First-principles data

P at the Σ5 symmetric tilt grain boundary with [001] tilt axis and (210) GB plane in bcc Mo, on the most open Mo site of the GB, 1 solute/0.89 nm² / r2SCAN (remark: this method missed its lab check) / segregation energy from substitutional solution in bulk molybdenum (negative when the solute is bound): -0.27 eV